First-principles data

SevenNet-l3i5 (machine-learned potential) run on Ta₂Nb₃Au (No. 65) finished: bulk modulus K = 180 GPa
PET-OMAD-S (machine-learned potential) run on Pd₄Au₄Bi (No. 139) finished: bulk modulus K = 158 GPa
MACE-MPA-0 (machine-learned potential) run on Ti5NbAl2C4 (P-3m1) finished: bulk modulus K = 142 GPa
EAM (force field) run on W₅Al₆ (No. 65) finished: bulk modulus K = 142 GPa
PBEsol run on BiAsS₃ (No. 62) finished: bulk modulus K = 33 GPa
PBEsol run on Fe₁₅GaGe₄ (No. 123) finished: bulk modulus K = 209 GPa
PBEsol run on HgTl₂SnI₄ (No. 12) finished: bulk modulus K = 17 GPa
PET-OMat-S (machine-learned potential) run on Nb₈Mn (No. 139) finished: bulk modulus K = 177 GPa
PET-OMAD-S+D3(BJ) (machine-learned potential) run on Cu₂CdGeS₃Te (No. 8) finished: bulk modulus K = 74 GPa
rigid-ion Morse (force field) run on SrCaAl₂O₅ (No. 8) finished: bulk modulus K = 143 GPa
r²SCAN run on Ag₂PbMnCl₆ (No. 148) finished: bulk modulus K = 32 GPa
SevenNet-0 (machine-learned potential) run on ordered Ba₀.₅Ca₀.₅MgBi₂ (No. 74) finished: bulk modulus K = 25 GPa
r2SCAN+rVV10 run on ordered Si₂Se₀.₂₅S₀.₇₅ (No. 8) finished: bulk modulus K = 40 GPa
PBEsol run on HfPtPd₂ (No. 139) finished: bulk modulus K = 215 GPa
PBEsol run on La₃Pt₂In₃ (No. 189) finished: bulk modulus K = 77 GPa
r²SCAN run on Sr₂Pd₆Sn (No. 12) finished: bulk modulus K = 97 GPa
r²SCAN run on MgZr₃ (No. 69) finished: bulk modulus K = 82 GPa
PBEsol run on Ta₂MoFe (No. 225) finished: bulk modulus K = 248 GPa
PBEsol run on Hf₂Zr₇ (No. 189) finished: bulk modulus K = 102 GPa
SevenNet-l3i5 (machine-learned potential) run on PdNiCu2 (R-3m) finished: bulk modulus K = 183 GPa
r²SCAN run on ordered BaIn₀.₅Ga₁.₅O₄ (No. 166) finished: bulk modulus K = 134 GPa
MACE-MPA-0 (machine-learned potential) run on ordered MnGaAl₀.₇₅In₀.₂₅ (No. 44) finished: bulk modulus K = 80 GPa
SevenNet-l3i5 (machine-learned potential) run on Pt₃Ti₂NiAl₉ (No. 146) finished: bulk modulus K = 104 GPa
PBEsol run on Fe₂CoNi₂ (No. 166) finished: bulk modulus K = 175 GPa